Computed values

| Compound | Space group | System | Method | Remark | Result |
|---|---|---|---|---|---|
| BN | P6₃/mmc | cleavage fracture on (101̄0) planes, layered hexagonal structure, cut between atomic planes 1.44 Å apart, with B and N outermost on both sides | rev-vdW-DF2 on rescaled r2SCAN+rVV10 geometries | not checked against measurements; the clean faces are a reconstruction, which may need heat to form; may depend on the slab's thickness; the slab may have begun to change phase, so it may depend on the thickness | relaxed work of separation (both faces together, in the 1×1 cell) 3.94 J/m² |
| Zr | P6₃/mmc | cleavage fracture on (112̄0) planes, cut between atomic planes 1.62 Å apart | r2SCAN meta-GGA | not checked against measurements; r2SCAN probably overstates the clean faces' magnetism | relaxed work of separation (both faces together, in the 1×1 cell) 3.53 J/m²; rigid work of separation (both faces together, unrelaxed) 3.74 J/m²; peak traction (in rigid separation) 17.4 GPa; opening at the peak traction 0.8 Å; rigid work of separation per broken bond 0.56 eV |
| AlN | P6₃mc | cleavage fracture on (101̄4) planes, wurtzite structure, cut between atomic planes 0.38 Å apart, with Al outermost on both sides | HSE06 on r2SCAN geometries | not checked against measurements; the clean faces are a reconstruction, which may need heat to form; may depend on the slab's thickness | relaxed work of separation (both faces together, in the 1×1 cell) 5.95 J/m² |
| Co | P63/mmc | cleavage through a sheet of Hf on Co sites in the (0001) plane, 4.78 Hf per nm² or 1 per 4 primitive cells of the plane, neutral cell, cut between atomic planes 1.98 Å apart | DFT (PBEsol) | not checked against measurements | relaxed work of separation (both faces together) 4.40 J/m² |
| AlP | F4̄3m | cleavage fracture on (111) planes, with a stepped cut in a cell of 7.74 × 7.74 Å at 60° | r2SCAN+rVV10 on r2SCAN geometries | not checked against measurements; may depend on the slab's thickness | relaxed work of separation (both faces together, for the lowest structure found in r2SCAN) 2.67 J/m² |
| GaSe | P6₃/mmc | cleavage fracture on (0001) planes, β-GaS-type structure, cut between atomic planes 3.31 Å apart, with Se outermost on both sides | rev-vdW-DF2 on rescaled r2SCAN+rVV10 geometries | not checked against measurements | relaxed work of separation (both faces together, in the 1×1 cell) 0.220 J/m²; rigid work of separation (both faces together, unrelaxed) 0.220 J/m²; peak traction (in rigid separation, estimated at r2SCAN+rVV10's peak opening) 0.90 GPa |
| Cu | Fm3̄m | brittle cleavage along a (100) sheet of Zr solutes occupying Cu lattice sites, 3.92 Zr per nm² or 1 per 4 primitive cells of the plane, neutral cell, cut between atomic planes 1.79 Å apart | PBEsol on rescaled r2SCAN geometries | not checked against measurements | relaxed work of separation (both faces together) 3.35 J/m² |
| FeAl | Pm-3m | cleavage on the (111) plane, with a stepped cut in a cell of 4.02 × 6.96 Å | PBEsol on rescaled r2SCAN geometries | not checked against measurements | relaxed work of separation (both faces together, for the lowest structure found in r2SCAN) 5.67 J/m² |
| Mg | P6₃/mmc | cleavage fracture on (011̄2) planes, cut between atomic planes 0.63 Å apart | r2SCAN+rVV10 on r2SCAN geometries | not checked against measurements | relaxed work of separation (both faces together, in the 1×1 cell) 1.756 J/m²; rigid work of separation (both faces together, unrelaxed) 1.774 J/m²; peak traction (in rigid separation, estimated at r2SCAN's peak opening) 8.71 GPa |
| ScN | Fm-3m | cleavage on the (211) plane, with a stepped cut in a cell of 6.36 × 7.79 Å | HSE06 on r2SCAN geometries | not checked against measurements; may depend on the slab's thickness | relaxed work of separation (both faces together, for the lowest structure found in r2SCAN) 5.55 J/m² |
| BaO₃Sn | Pm3̄m | cleavage fracture on (100) planes, cubic perovskite structure, cut between atomic planes 2.07 Å apart, with Ba and O outermost on one side and Sn and O on the other | PBEsol on rescaled r2SCAN geometries | not checked against measurements; may depend on the slab's thickness | relaxed work of separation (both faces together, in the 1×1 cell) 2.21 J/m²; rigid work of separation (both faces together, unrelaxed) 2.32 J/m² |
| Rh | Fm3̄m | brittle cleavage along a (111) sheet of Cd solutes occupying Rh lattice sites, 4.0 Cd per nm² or 1 per 4 primitive cells of the plane, neutral cell, cut between atomic planes 2.19 Å apart | r2SCAN+rVV10 on r2SCAN geometries | not checked against measurements; r2SCAN probably overstates the clean faces' magnetism | relaxed work of separation (both faces together) 4.54 J/m² |
| Ru | P6₃/mmc | brittle cleavage along a (0001) sheet of Co solutes occupying Ru lattice sites, 3.95 Co per nm² or 1 per 4 primitive cells of the plane, neutral cell, cut between atomic planes 2.13 Å apart | r2SCAN meta-GGA | not checked against measurements | relaxed work of separation (both faces together) 5.45 J/m² |
| AuSn | P63/mmc | cleavage on the (10-10) plane, NiAs-type structure, cut between atomic planes 1.26 Å apart, with Sn outermost on both sides | r2SCAN meta-GGA | not checked against measurements | relaxed work of separation (both faces together, in the 1×1 cell) 1.214 J/m²; rigid work of separation (both faces together, unrelaxed) 1.302 J/m²; peak traction (in rigid separation) 8.66 GPa; opening at the peak traction 0.45 Å; rigid work of separation per broken bond 0.50 eV |
| Mo | Im3̄m | brittle cleavage along a (100) sheet of As solutes occupying Mo lattice sites, 2.52 As per nm² or 1 per 4 primitive cells of the plane, neutral cell, cut between atomic planes 1.58 Å apart | PBEsol on rescaled r2SCAN geometries | not checked against measurements; may be of another magnetic state | relaxed work of separation (both faces together) 6.12 J/m² |
| PbTe | Fm3̄m | cleavage fracture on (111) planes, cut between atomic planes 1.89 Å apart, with Te outermost on one side and Pb on the other | PBEsol on rescaled r2SCAN geometries | not checked against measurements; may be of another magnetic state; may depend on the slab's thickness | relaxed work of separation (both faces together, in the 1×1 cell) 1.493 J/m²; rigid work of separation (both faces together, unrelaxed) 2.02 J/m² |
| HfSi₂ | Cmcm | cleavage fracture on (100) planes, C49 structure, axes c < a < b, a cut that shares one atomic plane's atoms between the two sides, with 1 Hf and 1 Si per cell outermost on one side and 1 Hf and 3 Si per cell on the other | r2SCAN meta-GGA | not checked against measurements; r2SCAN probably overstates the clean faces' magnetism | relaxed work of separation (both faces together, in the 1×1 cell) 3.85 J/m² |
| MoC | P-6m2 | cleavage on the (0001) plane, WC-type structure, with a stepped cut in a cell of 5.82 × 5.82 Å at 60° | PBEsol on rescaled r2SCAN geometries | not checked against measurements | relaxed work of separation (both faces together, for the lowest structure found in r2SCAN) 7.18 J/m² |
| BaTiO3 | P4mm | cleavage on the (110) plane, tetragonal perovskite structure, a cut that shares one atomic plane's atoms between the two sides, with O outermost on both sides, reconstructed in a cell of 6.96 × 6.96 Å at 107° | PBEsol on rescaled r2SCAN geometries | not checked against measurements; in r2SCAN the structure is unstable, or nearly so, even before it's strained; may depend on the slab's thickness | relaxed work of separation (both faces together, for the lowest structure found in r2SCAN) 2.29 J/m² |
| PtSi | Pnma | cleavage fracture on (001) planes, MnP-type structure, axes b < a < c, cut between atomic planes 0.98 Å apart, with Si outermost on both sides | r2SCAN meta-GGA | not checked against measurements; in r2SCAN the structure is unstable, or nearly so, even before it's strained | relaxed work of separation (both faces together, in the 1×1 cell) 3.18 J/m²; rigid work of separation (both faces together, unrelaxed) 3.65 J/m²; peak traction (in rigid separation) 26.6 GPa; opening at the peak traction 0.52 Å; rigid work of separation per broken bond 0.58 eV |
| Ir | Fm-3m | cleavage through a sheet of interstitial H in the (111) plane, 7.82 H per nm² or 1 per 2 primitive cells of the plane, neutral cell, cut between atomic planes 2.22 Å apart | r2SCAN meta-GGA | not checked against measurements | relaxed work of separation (both faces together) 3.02 J/m² |
| GaP | F4̄3m | cleavage fracture on (111) planes, cut between atomic planes 2.36 Å apart, with Ga outermost on one side and P on the other | r2SCAN+rVV10 on r2SCAN geometries | not checked against measurements; may depend on the slab's thickness | relaxed work of separation (both faces together, in the 1×1 cell) 3.50 J/m²; rigid work of separation (both faces together, unrelaxed) 3.57 J/m² |
| O₂Ti | I4₁/amd | cleavage fracture on (001) planes, anatase structure, cut between atomic planes 1.58 Å apart, with O outermost on both sides | r2SCAN meta-GGA | not checked against measurements | relaxed work of separation (both faces together, in the 1×1 cell) 2.35 J/m²; rigid work of separation (both faces together, unrelaxed) 2.69 J/m²; peak traction (in rigid separation) 25.0 GPa; opening at the peak traction 0.36 Å; rigid work of separation per broken bond 1.20 eV |
| InP | P6₃mc | cleavage fracture on (101̄0) planes, wurtzite structure, cut between atomic planes 2.41 Å apart, with In and P outermost on both sides | r2SCAN meta-GGA | not checked against measurements | relaxed work of separation (both faces together, in the 1×1 cell) 1.262 J/m²; rigid work of separation (both faces together, unrelaxed) 2.02 J/m²; peak traction (in rigid separation) 13.8 GPa; opening at the peak traction 0.6 Å; rigid work of separation per broken bond 1.80 eV |
| VC | Fm-3m | cleavage on the (110) plane, cut between atomic planes 1.47 Å apart, with V and C outermost on both sides | PBEsol on rescaled r2SCAN geometries | not checked against measurements; may be of another magnetic state; the slab has begun to turn into another phase | relaxed work of separation (both faces together, in the 1×1 cell) 6.85 J/m²; rigid work of separation (both faces together, unrelaxed) 7.96 J/m² |
| Bi₂Se₃ | R3̄m | cleavage fracture on (0001) planes, tetradymite structure, cut between atomic planes 2.80 Å apart, with Se outermost on both sides | rev-vdW-DF2 on rescaled r2SCAN+rVV10 geometries | not checked against measurements | relaxed work of separation (both faces together, in the 1×1 cell) 0.267 J/m²; rigid work of separation (both faces together, unrelaxed) 0.267 J/m²; peak traction (in rigid separation, estimated at r2SCAN+rVV10's peak opening) 1.28 GPa |
| TaN | P-6m2 | cleavage on the (01-12) plane, WC-type structure, cut between atomic planes 0.42 Å apart, with N outermost on one side and Ta on the other, reconstructed in a cell of 2.94 × 11.69 Å | PBEsol on rescaled r2SCAN geometries | not checked against measurements | relaxed work of separation (both faces together, for the lowest structure found in r2SCAN) 6.72 J/m² |